First-principles data

Ti4Ta2Ga3C3 [C2/c, #15] | r²SCAN | resistivity–mean free path product along the worst axis: 23.6 ×10⁻¹⁶ Ω m²
CoIn2 [P4/mmm, #123] | r²SCAN | resistivity–mean free path product along the worst axis: 15.7 ×10⁻¹⁶ Ω m² | transport spin polarization Pt: 0.0 %
Ta5Ru6Ga [Immm, #71] | r²SCAN | resistivity–mean free path product along the worst axis: 28.9 ×10⁻¹⁶ Ω m²
LaCuZn2Al [Imm2] | r²SCAN | resistivity–mean free path product along the worst axis: 17.7 ×10⁻¹⁶ Ω m²
Ba3BiSn2O9 [P-3m1] | r²SCAN | resistivity–mean free path product along the worst axis: 191 ×10⁻¹⁶ Ω m²
Ca6AgZn5 [Cmmm, #65] | r²SCAN | resistivity–mean free path product along the worst axis: 14.9 ×10⁻¹⁶ Ω m²
LaRuGa4 [Pmma, #51] | r²SCAN | resistivity–mean free path product along the worst axis: 26.5 ×10⁻¹⁶ Ω m²
Fe2Ni2Ga [R-3m, #166] | r²SCAN | resistivity–mean free path product along the worst axis: 8.73 ×10⁻¹⁶ Ω m² | transport spin polarization Pt: 70 %
MgTaN2 [P4/mmm, #123] | r²SCAN | resistivity–mean free path product along the worst axis: 11.6 ×10⁻¹⁶ Ω m²
La2PtZn3Ge4 [P-4m2] | r²SCAN | resistivity–mean free path product along the worst axis: 54.7 ×10⁻¹⁶ Ω m²
NiRh4Pt7 [P-3m1] | r²SCAN | resistivity–mean free path product along the worst axis: 15.1 ×10⁻¹⁶ Ω m² | transport spin polarization Pt: 3 %
ScWMn [Imma] | r²SCAN | resistivity–mean free path product along the worst axis: 27.3 ×10⁻¹⁶ Ω m²